Simulation summary

Task: estimate the r2SCAN+rVV10 result for HfSeTe in C2/m.
Answer: density of states at the Fermi energy 0.062 states/eV per atom

Q: What does PBE+D3(BJ) give for HfPtS4 in P2/m (-2% biaxial strain in the (100) plane)?
A: The E$_{strain}$ is 7.917 meV/atom and the average in-plane stress (tensile positive) is -3.120 GPa.

Task: estimate the PET-OMAD-S (machine-learned potential) result for an atomically thin sheet of ZrSnSe$_3$Te (strained -1.5% along both in-plane axes) (remark: without LO-TO splitting).
Answer: highest-frequency Γ mode without LO–TO splitting 256 cm⁻¹

Task: estimate the DFT-PBEsol result for Co$_2$Cu$_2$Al in Imm2 (-0.5% uniaxial deformation along [100]).
Answer: electronic density of states near the Fermi level (within about 0.2 eV) 0.646 states/eV per atom, spin polarization around the Fermi energy -41.95 %, maximum site-projected spin moment 1.592 μ_B and E$_{strain}$ 0.185 meV/atom